According to GAM, a substitutional magnesium impurity at the copper site in stannite Cu₂HgSnS₄ (site fraction 1/8) (remark: doubtful: it includes the strain energy of another functional's geometry) has a substitution energy of -1.04 eV.
At the DFT-PBEsol level, a substitutional sodium impurity at the barium site in Ba₂LaRuO₆ [P1̄, No. 2] (site fraction 1/6) (remark: not the ground state; doubtful: the cell isn't fully relaxed) shows a substitution energy of 3.58 eV.
At the BEEF-vdW level, the (001) Ti₅MnPt₆ surface [Immm, No. 71] (film thickness 17.6 Å) shows a density of states within about 0.2 eV of the Fermi level of 1.078 states/eV per atom, a spin polarisation near the Fermi level of -5.04 % and a largest spin moment on one atom of 3.499 μB.
According to PBEsol+D3, ordered Cd₀.₇₅Hg₀.₂₅Se [Amm2, No. 38] (remark: doubtful: it includes the strain energy of another functional's geometry) has an energy of formation of -0.43 eV/atom.